compound  system  theory  remark  result
clean GaN(10-10) surface  surface Ga atom (bonded to 3 N, and to C of the adsorbate; 0.1 Å above the adsorbate-free surface's top heavy atom) beside intact adsorbed AlEt3, adsorbed at a surface density of 1.01 × 10¹⁴ per cm²  r²SCAN+rVV10  at best metastable, as a reacted form is lower  Ga-N bond length (min) 1.87 Å; largest bonded Ga–N distance 1.97 Å; Ga–C bond length to the adsorbate 2.18 Å
amorphous InGaZnO₄ bearing 6.9 OH groups per square nanometer  Ga atom (bonded to 3 N, and to O of the surface) of intact adsorbed Ga(NMe2)3, adsorbed at a surface density of 0.86 × 10¹⁴ per cm²  r²SCAN+rVV10  one small patch, and a learned potential made the glass; the surface is metastable, as it has a lower form; a bond of the surface opens  Ga-N bond length (min) 1.88 Å; largest bonded Ga–N distance 2.00 Å; r(Ga_ads–O_surf) 1.85 Å; height z (z = 0 at the top heavy atom of the adsorbate-free surface) 1.2 Å